tetragonal BeCdSn₂As₄ (space group No. 82); r²SCAN+rVV10; hole effective mass (harmonic mean over directions) 0.096 m0
hexagonal YbAuSb (space group No. 186), (10-10)-oriented surface, thickness t = 12.1 Å; HSE06 (remark: doubtful: it includes the strain energy of another functional's geometry); specific surface energy 0.89 J/m^2
orthorhombic ScAgZrS₄ (space group No. 74), point defect v_S⁰ (next to 1 Ag, 1 Sc and 2 Zr), simulation box of 28 atoms; r2SCAN; average outward displacement of the defect's nearest neighbors -0.427 angstrom; largest displacement of a host atom 1.841 angstrom
tetragonal Ge₃N₄ (germanium nitride) (space group No. 141), point defect Pt_Ge (6-fold site), 1-in-12 replacement; PBEsol; energy of substitution 1.26 eV